LiTlBaMg(PO₄)₂(SO₄) (P3̄, #147) by r2SCAN+rVV10 => theoretical density 4.64 g/cc, energy relative to competing phases 56 meV per atom, E_coh 5.10 eV atom⁻¹